{"compound": "tetragonal rubidium copper selenide (RbCu₄Se₃)", "space_group": "P4/mmm, No. 123", "method": "r2SCAN+rVV10", "shear modulus [GPa]": 18, "Young's modulus [GPa]": 49}